Calculated properties

GGA-PBEsol predicts that B at the Σ17 (530)[001] symmetric tilt grain boundary in bcc Mo (1.15 solute atoms per nm²) (remark: the same calculation in r2SCAN missed its lab check) has an E_seg at the most stable site (reference: most stable site in bulk Mo, negative = bound) of -3.19 eV.